V4BP3 (P63/mmc)
functional: r2SCAN
volumetric mass density: 5.17 g/cc
cohesive energy Ec: 5.20 eV per atom
density of states at the Fermi energy: 0.534 per eV per atom

Sc4Zr5 (P-6m2)
functional: r2SCAN
volumetric mass density: 5.04 g/cc
formation energy ΔEcp relative to the most competing phases: 34 meV per atom
cohesive energy Ec: 4.93 eV per atom
density of states at the Fermi energy: 0.92 per eV per atom

NaNi2AlO6 (C2/m)
functional: r2SCAN
volumetric mass density: 3.88 g/cc
cohesive energy Ec: 4.83 eV per atom

DyTaB4 (P6/mmm)
functional: r2SCAN
volumetric mass density: 10.40 g/cc
formation energy ΔEcp relative to the most competing phases: -67 meV per atom
density of states at the Fermi energy: 0.14 per eV per atom

theta-CuAl2 (I4/mcm)
functional: LDA
volumetric mass density: 4.63 g/cc
formation energy ΔEcp relative to the most competing phases: 27 meV per atom
density of states at the Fermi energy: 0.34 per eV per atom
measured: density 4.27 g/cm³ (θ)

Sc2MgZrB4N2 (R-3m)
functional: r2SCAN
volumetric mass density: 4.34 g/cc
formation energy ΔEcp relative to the most competing phases: 83 meV per atom
cohesive energy Ec: 6.17 eV per atom
density of states at the Fermi energy: 0.08 per eV per atom

Zr4Si7 (P-4m2)
functional: r2SCAN
volumetric mass density: 5.01 g/cc
formation energy ΔEcp relative to the most competing phases: 2 meV per atom
cohesive energy Ec: 5.75 eV per atom
density of states at the Fermi energy: 0.24 per eV per atom

Ca2Cu2OI5 (C2/m)
functional: r²SCAN+rVV10
volumetric mass density: 4.74 g/cc
formation energy ΔEcp relative to the most competing phases: 132 meV per atom
cohesive energy Ec: 3.47 eV per atom

Sc3Pt8Ga19 (P63/mmc)
functional: r2SCAN
volumetric mass density: 9.93 g/cc
formation energy ΔEcp relative to the most competing phases: 14 meV per atom
cohesive energy Ec: 4.42 eV per atom
density of states at the Fermi energy: 0.37 per eV per atom

Ni2Cr2Ge2O9 (P-3c1)
functional: r²SCAN+U
volumetric mass density: 5.89 g/cc
formation energy ΔEcp relative to the most competing phases: 53 meV per atom

Li2Ni3Co3TiO9 (P31m)
functional: r2SCAN
volumetric mass density: 5.74 g/cc
cohesive energy Ec: 5.11 eV per atom

LaSnS (P4/nmm)
functional: r²SCAN+rVV10
volumetric mass density: 6.05 g/cc
formation energy ΔEcp relative to the most competing phases: 18 meV per atom
cohesive energy Ec: 5.26 eV per atom
density of states at the Fermi energy: 0.47 per eV per atom

Ca3LaGe4 (Imm2)
functional: r2SCAN
volumetric mass density: 4.52 g/cc
formation energy ΔEcp relative to the most competing phases: 24 meV per atom
cohesive energy Ec: 4.01 eV per atom
density of states at the Fermi energy: 0.51 per eV per atom

HoCuO3 (P63cm)
functional: r²SCAN+U
volumetric mass density: 7.62 g/cc
formation energy ΔEcp relative to the most competing phases: 99 meV per atom
density of states at the Fermi energy: 0.09 per eV per atom

TlSrSb3Si2O13 (P-31m)
functional: rev-vdW-DF2
volumetric mass density: 4.90 g/cc

AgGa3 (R-3m)
functional: r2SCAN
volumetric mass density: 7.56 g/cc
formation energy ΔEcp relative to the most competing phases: 75 meV per atom
cohesive energy Ec: 2.78 eV per atom
density of states at the Fermi energy: 0.30 per eV per atom

lutetium calcium oxyborate (Cm)
functional: r2SCAN
volumetric mass density: 3.99 g/cc
formation energy ΔEcp relative to the most competing phases: 7 meV per atom
cohesive energy Ec: 6.54 eV per atom

Sc3HfN4 (I4/mmm)
functional: r2SCAN
volumetric mass density: 6.74 g/cc
formation energy ΔEcp relative to the most competing phases: -5 meV per atom
cohesive energy Ec: 6.88 eV per atom
density of states at the Fermi energy: 0.15 per eV per atom

K16Na2Ni9O18 (I4/mmm)
functional: r²SCAN+U
volumetric mass density: 2.88 g/cc
formation energy ΔEcp relative to the most competing phases: 18 meV per atom

Ta4WPd3Se (P4/nmm)
functional: r2SCAN
volumetric mass density: 14.01 g/cc
formation energy ΔEcp relative to the most competing phases: 37 meV per atom
cohesive energy Ec: 6.46 eV per atom
density of states at the Fermi energy: 0.42 per eV per atom

LiY3S4 (Pm-3m)
functional: r2SCAN
volumetric mass density: 4.04 g/cc
formation energy ΔEcp relative to the most competing phases: -18 meV per atom
cohesive energy Ec: 5.45 eV per atom
density of states at the Fermi energy: 0.21 per eV per atom

HfGeTe4 (Pmn21)
functional: rev-vdW-DF2
volumetric mass density: 6.51 g/cc
formation energy ΔEcp relative to the most competing phases: 25 meV per atom
measured: HfGeTe4 (orthorhombic, Cmc21): density 7.35 g/cm³ (113 K, X-ray density)

BiCuO2 (Pbca)
functional: r²SCAN+U
volumetric mass density: 8.22 g/cc
formation energy ΔEcp relative to the most competing phases: 122 meV per atom

LuY2Au6 (I4/mmm)
functional: r2SCAN
volumetric mass density: 13.81 g/cc
formation energy ΔEcp relative to the most competing phases: 2 meV per atom
cohesive energy Ec: 4.57 eV per atom
density of states at the Fermi energy: 0.34 per eV per atom

YSbTe4 (Pm)
functional: optB86b-vdW
volumetric mass density: 6.33 g/cc
formation energy ΔEcp relative to the most competing phases: 42 meV per atom
density of states at the Fermi energy: 0.21 per eV per atom

Tl2NbS2 (P63/mmc)
functional: vdW-DF-cx
volumetric mass density: 8.19 g/cc
formation energy ΔEcp relative to the most competing phases: 30 meV per atom
density of states at the Fermi energy: 0.38 per eV per atom

Cs3ScSi2O6F2 (P-3m1)
functional: r2SCAN
volumetric mass density: 4.43 g/cc
formation energy ΔEcp relative to the most competing phases: 51 meV per atom
cohesive energy Ec: 5.45 eV per atom

Na2Ca2N (R-3m)
functional: r2SCAN
volumetric mass density: 1.61 g/cc
formation energy ΔEcp relative to the most competing phases: 11 meV per atom
cohesive energy Ec: 2.75 eV per atom
density of states at the Fermi energy: 0.34 per eV per atom

Hf2CoCuSn2 (P-4m2)
functional: r2SCAN
volumetric mass density: 10.44 g/cc
formation energy ΔEcp relative to the most competing phases: -68 meV per atom
cohesive energy Ec: 5.09 eV per atom

CoZn (I41/amd)
functional: r2SCAN
volumetric mass density: 8.51 g/cc
cohesive energy Ec: 3.05 eV per atom
density of states at the Fermi energy: 0.767 per eV per atom

InAsTe3 (C2/m)
functional: r²SCAN+rVV10
volumetric mass density: 6.30 g/cc
formation energy ΔEcp relative to the most competing phases: 37 meV per atom
cohesive energy Ec: 2.82 eV per atom

yttrium dibromide (I4/mmm)
functional: r²SCAN+rVV10
volumetric mass density: 5.17 g/cc
formation energy ΔEcp relative to the most competing phases: 130 meV per atom
cohesive energy Ec: 4.23 eV per atom
density of states at the Fermi energy: 0.28 per eV per atom